First-principles data

Crystal, Symmetry, Case, Functional, Remark, Result, observed
Cu3Fe3Sc5CrO15, "P31m, No. 157", -, r2SCAN+U, -, volume 12 Å³ per atom, -
CaTiP2O6, "P21, No. 4", -, r2SCAN+U, -, density 3.06 g/cm³; energy above competing phases 86 meV/atom, -
Gd2Hf2O7, Fd-3m, (331) surface, r2SCAN, -, surface energy 1.3 J/m², -
Os12Ir5B17, "P-6m2, No. 187", -, r2SCAN, -, volume 10 Å³ per atom, -
Hf3MoAs6, "Pm, No. 6", -, r2SCAN+rVV10, -, net magnetic moment 0.0 μB per atom, -
CuF, "Cmcm, No. 63", -, r2SCAN+U, -, net magnetic moment 0.0 μB per atom, -
AgScS2, I41md, -, r2SCAN, -, volume 20 Å³ per atom, -
Mn2Fe2O5, "P3m1, No. 156", -, r2SCAN+U+rVV10, -, density 4.85 g/cm³; energy above competing phases 93 meV/atom, -
RbNa4Hf3Ti4Te14, P-3m1, -, r2SCAN, the magnetic order is undecided, largest atomic moment 0.95 μB; magnetisation 0.01 T; size of the spin polarisation at Fermi level 4 %; lead of parallel spins over the best other order -1 meV per magnetic atom, -
Ag3BiCl7, Cm, (111) surface, r2SCAN+rVV10, may be polar, surface energy 0.2 J/m², -
Sr3WCr2MnCu2, P-3m1, no spin, r2SCAN, -, density 5.48 g/cm³; cohesive energy 3.30 eV/atom; states at Fermi level 0.728 per eV per atom, -
Mn2NbSi, "Fm-3m, No. 225", -, r2SCAN+rVV10, -, bulk modulus 250 GPa, -
Nb2VS9, P21/m, (001) surface, r2SCAN+D4, -, surface energy 0.1 J/m², -
LaScC2, "P21/m, No. 11", -, r2SCAN+rVV10, -, formation energy -0.3 eV per atom, -
ErCrCoSi2, P4/mmm, -, PBEsol+DMFT at 600 K with a fixed double counting, 4f levels left out, "magnetic ions' share of the states at the poorer edge of the gap by DMFT, taken as 0 if there is no gap or a wide band sets it 0.00 %", -
ZnSbSe, R3m, -, r2SCAN+D4, -, formation energy -0.2 eV per atom, -
Re2FePd, "P-6m2, No. 187", -, r2SCAN, -, shear modulus 101 GPa; Young's modulus 269 GPa, -
Li2Si2O5·10H2O, "Aea2, No. 41", -, r2SCAN+rVV10, -, bulk modulus 41 GPa, -
Zr2TiMo4CrN3, "P4/mmm, No. 123", -, PBEsol, -, shear modulus 136 GPa; Young's modulus 349 GPa, -
Cu3TaSe3S(02-21) slab, "R3m, No. 160", -, r2SCAN, may be polar, surface energy 0.7 J/m², -
MnAl2VS5, Pm, -, r2SCAN, -, largest atomic moment 4.24 μB; magnetisation 0.00 T; lead of parallel spins over the best other order -149 meV per magnetic atom, -
ZnGa2TiO6, "Cm, No. 8", -, r2SCAN, -, volume 11 Å³ per atom, -
Bi2PdHfSe6, "P21/m, No. 11", -, r2SCAN+rVV10, -, density 7.69 g/cm³; energy above competing phases 55 meV/atom; cohesive energy 3.95 eV/atom, -
K2O, "P4/nmm, No. 129", -, r2SCAN, -, formation energy -1.1 eV per atom, K2O (Fm-3m): formation enthalpy -361.5 kJ/mol (298 K)